Task: estimate the LAK on r²SCAN geometries result for a Zn atom (bonded to 5 O; 2.72 Å from the defect) at interstitial H (charge -1; as H on metal; nearest metals Zn at 1.6 Å, Zn at 1.8 Å, Ga at 2.6 Å, Zn at 2.7 Å and In at 3.2 Å) in amorphous-phase InGaZnO4 (remark: such values missed their lab check; a learned potential made the glass; usually not the lowest form at this charge; the sign means little, as η is near 1).
Answer: ⁶⁷Zn NMR quadrupolar coupling parameter C_Q 18.7 MHz